Calculated properties

According to DFT (PBEsol), ordered PtGe0.375Si0.625 [Pm, monoclinic] (+1% biaxial strain in the (001) plane) has a density of states N(E) averaged over approximately E_F ± 0.4 eV of 0.254 states/eV per atom, an E_strained − E_unstrained of 2.430 meV/atom and a mean in-plane stress σ_∥ (positive = tensile) of 2.474 GPa.
At the PBE+D3(BJ) level, PbCdSSe [P-6m2, hexagonal] (at 1.5 GPa) shows a cell volume per atom of 30 A^3/atom.